DFT results

When HgSr2S3 [Fdd2, orthorhombic] is calculated with r2SCAN, without spin-orbit coupling, over all directions, the conduction-band effective mass is 0.30 m_e.